DFT results

r2SCAN predicts that monoclinic Na2ZnPt2O6 in C2/m has an average volume per atom of 12 Å³ per atom.